Computed values

Within DFT (r2SCAN), vacancy-assisted beryllium migration in TiAl₃ (I4/mmm, no. 139) (substitutional on the Al site, paired with V_Al) is found to have a magnetic moment of Be at the transition state of 0 μB, a relaxation volume at the saddle point of -3.6 Å³, a closest Be-Al contact in the saddle-point configuration of 2.31 angstrom and a closest Be-Ti contact in the saddle-point configuration of 2.59 angstrom. Within HSE06+D3(BJ), an O dangling bond (backed by one Hf) with added H near the interface of amorphous HfO2 on monolayer WS2 (distance from interface 1 into the amorphous HfO₂: 2.0 Å) (remark: one site in one model; a lower structure may be missing; not checked against measurements) is found to have a binding energy (positive if bound) relative to interstitial H 5.6 Å into the amorphous HfO2 (Fermi level at the VBM of monolayer WS2) of 0.38 eV, a binding energy (positive if bound) relative to interstitial H 5.6 Å into the amorphous HfO2 (Fermi level at mid-gap of monolayer WS2) of 1.26 eV and a binding energy (positive if bound) relative to interstitial H 5.6 Å into the amorphous HfO2 (Fermi level at the CBM of monolayer WS2) of 1.26 eV. Within PBEsol on r2SCAN+rVV10 geometries, a shorted capacitor of polar (Pca21) Hf0.5Zr0.5O2 (001) between O-ended IrO2(100) electrodes (10 cation planes thick, ordered alloy, rutile IrO2 strained to fit the film, abrupt single-domain model, polarization counted from cubic fluorite) (remark: the same calculation in HSE06 missed its lab check; the film became distorted at an interface) is found to have a φBn at the interface where P points from the electrode into the film of 3.15 eV, an n-type Schottky barrier with polarisation pointing towards the interface of 1.27 eV, a hole barrier height for polarization directed away from the interface of 0.86 eV and a Φp (P pointing toward the interface) of 2.75 eV. Within r2SCAN+rVV10, the reaction Al* + 3 F* + 3 Sn(acac)2(g) → Al vacancy + Al(acac)3(g) + 3 SnF(acac)(g) at a top Al atom (originally bonded to 6 F) on six-coordinate site of α-AlF₃(011̄2) (1.92 nm² surface cell) (remark: this method missed its lab check on which materials etch) is found to have a ΔE_rxn per atom removed (overall reaction) of 3.86 eV. An O atom (bonded to 1 In and 2 Ga; to 2 Ga without the defect; 3.26 Å from the defect) at an O vacancy holding one H (charge +1; as H on metal; the missing O was bonded to 1 In, 2 Ga and 1 Zn; nearest metals Ga at 1.8 Å, Zn at 2.2 Å, In at 2.4 Å, Ga at 3.1 Å and Zn at 3.5 Å) in amorphous In-Ga-Zn oxide (In:Ga:Zn = 2:3:1) was studied in DFT (r2SCAN) (remark: such values missed their lab check; a learned potential made the glass; includes a lasting rearrangement of the glass; the sign means little, as η is near 1), where its electric quadrupole coupling constant C_Q of the O-17 nucleus equals 4.20 MHz and its electric-field-gradient (EFG) asymmetry η equals 0.98. chromium at the Mo(110)//bcc Ta(110) coincidence interphase boundary (areal solute density 1/0.63 nm⁻², commensurate 9:8 surface cells, θ = 19.5°, ε(Ta) = 1.1%, 1.1%) was studied in RPBE (remark: the same calculation in r2SCAN missed its lab check; an idealized interface, with no sites tried inside the Ta; an atom of the conductor has entered the other material), where its ΔW_sep per solute atom (Rice-Wang), solute on the Mo fracture surface, negative for embrittlement equals -0.09 eV. An I atom (in H2ISi; bonded to Si; accepting 2 H bonds from O) of reacted SiH2I2 (split into H2ISi (on O) and I (on Ti)) on hydroxylated anatase TiO2(001), with 4.7 terminal OH per nm² (coverage 0.78 per nm²) was studied in HSE06 ΔSCF on r2SCAN+rVV10 geometries (remark: its lab check passed, but had no case like this; the real surface's full reconstruction is left out; other products may be lower), where its I 3d5/2 binding energy (referenced to the vacuum level of the adsorbate-free surface, calibrated to one measured line) equals 625.43 eV. Within HSE06 on r2SCAN geometries, an O atom (bonded to 2 Ga and 1 Zn; 3.94 Å from the defect) at an O vacancy holding one H (charge -1; as H on metal; the missing O was bonded to 1 In and 2 Ga; nearest metals In at 1.7 Å, Ga at 1.9 Å, Ga at 1.9 Å, Ga at 3.2 Å and Ga at 3.6 Å) in amorphous In-Ga-Zn oxide (In:Ga:Zn = 1:4:1) (remark: such values missed their lab check; a learned potential made the glass; metals trap two of the electrons, and in HSE06 such forms are almost never as stable as charge +1; the sign means little, as η is near 1) is found to have an electric quadrupole coupling constant C_Q of the O-17 nucleus of -5.11 MHz. Within DD-r2SCAN, P on Si's site next to a vacancy of N in β-Si3N4 (P63/m) (on the N site with 3 Si neighbours at a mean 1.74 Å, net spin 0 μB at charge +2 and 1 μB at charge +1) (remark: one charge is never the lowest (negative U); such values missed their lab check) is found to have a Franck–Condon shift dFC in charge state +2, from the geometry of charge state +1 of 1.96 eV and a Franck–Condon shift dFC in charge state +1, from the geometry of charge state +2 of 1.02 eV. A surface O atom (bonded to H and Hf, and to Hf of the adsorbate; donating an H bond to O; 2.7 Å below the adsorbate-free surface's top heavy atom) beside the adsorbed product of the step O-H* + O-HfCl3* → (O)2HfCl2* + HCl (earlier: HfCl4 binds at O-H and loses Cl as HCl) on amorphous HfO2 with 6.7 OH per nm² (coverage 0.84 per nm²) was studied in r2SCAN ΔSCF on r2SCAN+rVV10 geometries (remark: its lab check passed, but had no case like this; one small patch, and a learned potential made the glass; the product may have lower forms), where its O 1s binding energy (referenced to the vacuum level of the adsorbate-free surface, calibrated to one measured line) equals 535.58 eV, its binding energy offset of the oxygen 1s photoemission peak from the substrate's own peak equals 1.23 eV, its initial-state contribution to the substrate-referenced oxygen 1s binding-energy shift equals 0.42 eV and its final-state (screening) contribution to the O 1s binding energy shift from the substrate line equals 0.81 eV. Within r2SCAN-D4//ωB97X-D3(BJ), the gas-phase ion-pair formation e⁻ + Co(CO)2(NO)(py) → Co(CO)(NO)(py)⁻ + CO⁺ + e⁻ (py: pyridine) (remark: not checked against measurements; the double hybrid and the other functionals disagree) is found to have a thermodynamic threshold energy at 0 K of 14.18 eV. Within r2SCAN+rVV10, 4H-SiC(112̄0) with 0.9 HBr nm⁻² adsorbed on the initially clean surface (1.07 nm² surface cell) is found to have a no. of broken back bonds (whole cell) of 0. CH₃CH(CH₃)OH(ad) → CH₃CH(CH₃)O(ad) + H(ad) on EtCp/Rh(111) (EtCp precoverage 1.9 × 10¹⁴ cm⁻²) (surface cell area 1.57 nm²) was studied in RPBE//rev-vdW-DF2 (remark: any barrier to entering the layer is left out), where its apparent activation barrier, referenced to the gas-phase reactant equals 0.88 eV. Diffusion of interstitial chromium in ZrC (Fm3̄m, no. 225) was studied in RPBE on r2SCAN geometries (remark: not checked against measurements), where its barrier to long-range 3D migration equals 1.27 eV and its transition-state solution energy of Cr, highest saddle, vs. elemental bulk Cr equals 7.15 eV. Within hybrid DFT (HSE06), interstitial F in Zn2SnO4 (P4122) (remark: the guest may have taken a host atom's site) is found to have a shortest F–Sn bond length, q = +2 of 2.12 angstrom and a shortest F–Zn bond length, q = +1 of 2.13 angstrom. The reaction AlCl3 → AlCl2* + Cl* (dissociative adsorption) on adsorbate-free Ta(110) (1.23 nm² surface cell) was studied in RPBE//r2SCAN+rVV10 (remark: not checked against measurements; other bonds change too), where its energy change on going from the separated reactants to the product equals -2.78 eV. Within ωB97M-V/SMD//B3LYP-D4, aqueous-phase scission of the hafnium–oxygen bond in Hf(OH)₃-OHf(OH)₃ (a molecular model for HfO₂) by the OH⁻ ion (hydrolysis reaction, 4 additional explicit waters, etchant concentration 1 mol/L) (remark: this method missed its lab check; includes the metal's uptake of water; the metal may hold too few waters; forms with a further bridge, which can be much lower, were left out) is found to have a G_rel of the reactant complex (RC) at 25 °C, with the infinitely separated reactants set to zero of -159.1 kJ/mol, a ΔG‡ (Hf–O cleavage, 25 °C, vs. separated reactants) of -102.7 kJ/mol and a relative Gibbs energy of the post-reaction complex (25 °C, separated reactants as zero) of -137.8 kJ/mol. The complex formed by a gallium-for-aluminum substitution and a native oxygen interstitial in α-Al₂O₃ (R3̄c, no. 167) (charge +1, spin 1/2, about C1 symmetry, nucleus: O with 3 Al at 1.87 to 1.99 Å and 1 Ga at 1.90 Å, 2.36 Å from the atom with the most spin) was studied in hybrid DFT (HSE06), where its isotropic ¹⁷O hyperfine constant A_iso equals -7.61 MHz, its anisotropic part b of the ¹⁷O hyperfine interaction (A∥ = a_iso + 2b) equals -5.90 MHz, its ¹⁷O quadrupole coupling constant equals -2.73 MHz, its EFG asymmetry (Vxx − Vyy)/Vzz equals 0.89, its spin-up minus spin-down electron count in the atom's Voronoi cell equals 0.030 electrons and its s-orbital spin population in the atom's PAW sphere equals 0.001 electrons. Within ωB97M-V//ωB97X-D3(BJ), the gas-phase protolysis AlH2(C2H5) + H2 → AlH3 + C2H6 (remark: this method missed its lab check on activation energies) is found to have an enthalpy of activation at 298 K (singlet pathway, from separated reactants) of 102.4 kJ/mol. A Ga atom (neighbours O at 1.85, 1.86 and 1.93 Å; H at 1.57 Å; nearest metal Zn at 3.02 Å; 1.57 Å from the defect) at an O vacancy holding two H (charge 0; as two H on metals; the missing O was bonded to 1 Ga and 3 Zn; nearest metals Ga at 1.7 Å, Zn at 2.2 Å, Zn at 2.4 Å, Zn at 2.5 Å and Zn at 3.3 Å) in amorphous gallium-zinc oxide (1:2 Ga:Zn) was studied in HSE06 on r2SCAN geometries (remark: such values missed their lab check; a learned potential made the glass; includes a lasting rearrangement of the glass), where its ⁷¹Ga quadrupole coupling C_Q (eQV_zz/h) equals 20.1 MHz and its electric-field-gradient (EFG) asymmetry η equals 0.81. Within DD-PBE0, one added water molecule (whole or as two hydroxyls) in amorphous In-Ga oxide (In:Ga = 1:5) (mean over sites beside voids, Fermi level at the conduction band minimum, against water vapour) (remark: a learned potential made the glass; not checked against measurements, and a related check on crystals missed; without dispersion) is found to have a formation energy, charge 0, as two hydroxyls of -0.73 eV and a formation energy of the undissociated molecule at charge 0 of -0.35 eV. polar Pca2₁ Hf₀.₅Zr₀.₅O₂ containing Be on 3.12% of cation sites together with compensating O-site vacancies on 1.56% of O sites (uniform switching through the tetragonal structure, (001) film, ε_biax = -2%, one quasirandom Zr₁₆Hf₁₅BeO₆₃ cell) was studied in DFT (PBEsol) (remark: the same calculation in r2SCAN+rVV10 missed its lab check; real films switch at far lower fields), where its homogeneous-switching coercive field from the path's steepest slope, forward equals 12.6 MV/cm and its intrinsic coercive field from max. dE/dP along the path, backward switching equals 7.6 MV/cm. Within hybrid DFT (HSE06), Ba,Nb-codoped polar orthorhombic ZrO₂ (Pca2₁) with 6.25% Ba and 12.5% Nb on the cation sites (cell and ions relaxed to zero stress, single Zr₂₆Nb₄Ba₂O₆₄ SQS cell) (remark: not checked against measurements) is found to have a lattice parameter a of 5.322 angstrom, a cell parameter b of 5.097 angstrom and a lattice parameter c of 5.111 angstrom. Within HSE06 on r2SCAN geometries, an O atom (bonded to 2 In and 1 Ga at 1.83 to 2.14 Å) in amorphous In-Ga oxide (In:Ga = 2:1) (defect-free, quenched sample 4) (remark: such values missed their lab check; a learned potential made the glass) is found to have an electric quadrupole coupling constant C_Q of the O-17 nucleus of 5.76 MHz. an extra F atom in amorphous Ru72B28 (in one cell, at the highest saddle of the easiest endless path, with nearby atoms Ru 2.05, B 2.18, Ru 2.23, Ru 2.26, Ru 2.27, Ru 2.48 Å away) was studied in DFT (r2SCAN) (remark: a learned potential made the glass), where its QTAIM charge on F equals -0.71 e, its approximate partial volume of F equals 9.9 Å³ and its maximum atomic displacement in the host (occurring for B) equals 0.69 angstrom. an intermediate of the gas-phase ligand exchange PtH(MeCp)(CH3)2 + AlH3 → PtH2(MeCp)(CH3) + AlH2(CH3) (S = 0, new bonds formed and old bonds not yet broken) was studied in PW6B95-D3(BJ)//ωB97X-D3(BJ) (remark: not checked against measurements; a run didn't converge), where its ΔH_298 with respect to the isolated reactants equals -31.9 kJ/mol. Silver on a lattice site in C (Fd3̄m, no. 227) (charge -2, spin 1/2, about Cs symmetry, nucleus: C with 3 C at 1.48 to 1.49 Å and 1 Ag at 1.91 Å, with the most spin) was studied in r2SCAN on HSE06 geometries (remark: in a test radical the isotropic part was over 25% off the all-electron value), where its ¹³C Fermi contact term a equals 84.2 MHz and its dipolar ¹³C hyperfine coupling constant T (A∥ = a_iso + 2T) equals 45.5 MHz. Within hybrid DFT (HSE06), oxygen interstitial (O_i) in amorphous In-Zn oxide with In:Zn = 5:1 (site where the defect resides as a peroxide in charge state 0, first O coordinated by In (2.13, 2.21 Å), second O by In (2.14, 2.33, 2.63 Å), Fermi level at the conduction band minimum, relative to ½O₂) (remark: a learned potential made the glass; not checked against measurements, and a related check on crystals missed; one site in one model; includes a lasting rearrangement of the glass) is found to have an E_f (q = -2) of 0.18 eV. Within DFT (PBEsol), polar orthorhombic HfO₂ (Pca2₁) with C on 3.12% of anion sites, charge-compensated by vacancies on 3.12% of O sites (fully relaxed (zero stress), Hf₃₂C₂O₆₀ supercell, single ferroelectric domain, Voigt axes 1 ∥ long lattice vector and 3 ∥ P counted from fluorite) (remark: not checked against measurements) is found to have a stiffness coefficient C44 of 83 GPa, a stiffness coefficient C55 of 84 GPa and a stiffness coefficient C66 of 120 GPa. The V_Rh–I complex in RhSi (Pnma, no. 62) (5 Rh and 5 Si neighbouring I, after migration of one Si from its own sublattice to that of Rh, energy to create the vacancy included, I supplied by I2 gas, Rh removed to a pure Rh reservoir) was studied in RPBE on rescaled r2SCAN geometries (remark: not checked against measurements), where its E_sol (no ZPE) equals 6.10 eV and its E_sol incl. r2SCAN ZPE equals 6.12 eV. A lead-for-hafnium substitution in HfZrO₄ (P2₁, no. 4) (atomically ordered alloy) was studied in hybrid DFT (HSE06) (remark: a further charge may be stable), where its highest stable defect charge state equals 0.00 e and its lowest stable defect charge state equals -2 e. EtOH adsorbed on GaAs(110), with one OH on each top Ga and one H on each top As (coverage 0.74 per nm², intact) was studied in HSE06-D3//r2SCAN+rVV10 (remark: not checked against measurements; the surface is metastable, as it has a lower form), where its adsorption energy, defined as E(adsorbate/surface) − E(surface) − E(free adsorbate) equals -0.83 eV.